{"compound": "a-In–Sn–Zn–W–O (15.1 at.% In, 8.5 at.% Sn, 8.1 at.% Zn, 5.2 at.% W and 63.2 at.% O)", "method": "DFT (r2SCAN)", "remark": "a learned potential made the glass", "static dielectric constant": 15.9}
{"compound": "amorphous Fe60B33Nb7", "method": "DFT (r2SCAN)", "remark": "a learned potential made the glass", "density [g/cm³]": 7.177, "mean coordination": 11.7, "mean bond length [Å]": 2.422, "formation energy [eV/atom]": -0.0523}
{"compound": "a-B–P–Ca–O (21.6 at.% B, 9.1 at.% P, 7.2 at.% Ca and 62.2 at.% O)", "method": "r2SCAN+rVV10", "remark": "a learned potential made the glass", "density [g/cm³]": 2.482, "Young's modulus [GPa]": 52.8, "mean coordination of the cations": 4.08, "mean bond length [Å]": 1.745, "formation energy [eV/atom]": -2.67}
{"compound": "amorphous Al64Hf36 oxide", "method": "DFT (r2SCAN)", "remark": "a learned potential made the glass", "static dielectric constant": 12.3}
{"compound": "a-Ta–La–O (20.1 at.% Ta, 11.8 at.% La and 68.1 at.% O)", "method": "DFT (r2SCAN)", "remark": "a learned potential made the glass", "static dielectric constant": 22.3}
{"compound": "a-GeTeS (atomic ratio Ge:Te:S = 47:5:48)", "method": "r2SCAN with HSE06's shift", "remark": "a learned potential made the glass", "refractive index at 1550 nm": 3.154}
{"compound": "FeP metallic glass (atomic ratio Fe:P = 77:23)", "method": "DFT (r2SCAN)", "remark": "a learned potential made the glass", "density [g/cm³]": 7.061, "mean coordination": 12.2, "mean bond length [Å]": 2.559, "formation energy [eV/atom]": -0.135}
{"compound": "a-SiB:H (20 at.% Si, 60 at.% B and 20 at.% H, ρ = 1.892 g/cm³)", "method": "r2SCAN+rVV10", "remark": "a learned potential made the glass", "Young's modulus [GPa]": 113, "mean coordination": 5.38, "mean bond length [Å]": 1.891, "formation energy [eV/atom]": 0.180, "pressure [GPa]": -1.4}
{"compound": "a-Si–B–Al–Ti–O (20.9 at.% Si, 7.4 at.% B, 5.3 at.% Al, 1.8 at.% Ti and 64.5 at.% O)", "method": "DFT (r2SCAN)", "remark": "a learned potential made the glass", "static dielectric constant": 4.46}
{"compound": "amorphous Hf60Zr28Al12 oxide", "method": "r2SCAN+rVV10", "remark": "a learned potential made the glass", "density [g/cm³]": 7.854, "Young's modulus [GPa]": 147, "mean coordination of the cations": 6.28, "mean bond length [Å]": 2.095, "formation energy [eV/atom]": -3.65}
{"compound": "a-Al–La–Sr–O (26.5 at.% Al, 10.2 at.% La, 4.1 at.% Sr and 59.2 at.% O)", "method": "DFT (r2SCAN)", "remark": "a learned potential made the glass", "static dielectric constant": 13.1}
{"compound": "amorphous In66Ga26Sn8 oxide", "method": "DFT (r2SCAN)", "remark": "a learned potential made the glass", "static dielectric constant": 15.3}
{"compound": "a-Si–B–Ca–O–N (26.3 at.% Si, 8.7 at.% B, 2.6 at.% Ca, 50.5 at.% O and 11.9 at.% N)", "method": "DFT (r2SCAN)", "remark": "a learned potential made the glass", "static dielectric constant": 5.40}
{"compound": "a-Hf–Si–Ta–O (16.5 at.% Hf, 9.4 at.% Si, 6.5 at.% Ta and 67.7 at.% O)", "method": "r2SCAN with HSE06's shift", "remark": "a learned potential made the glass", "calculated Tauc gap [eV]": 5.14, "refractive index at 633 nm": 1.906}
{"compound": "amorphous Sb32Ge13Te55", "method": "r2SCAN+rVV10", "remark": "a learned potential made the glass", "density [g/cm³]": 5.771, "Young's modulus [GPa]": 21.7, "mean coordination": 2.68, "mean bond length [Å]": 2.836, "formation energy [eV/atom]": 0.0224}
{"compound": "a-Zn₂₃.₈In₁₇.₂Sn₃.₁O₅₅.₈", "method": "r2SCAN+rVV10", "remark": "a learned potential made the glass", "density [g/cm³]": 6.236, "Young's modulus [GPa]": 100, "mean coordination of the cations": 4.81, "mean bond length [Å]": 2.068, "formation energy [eV/atom]": -1.65}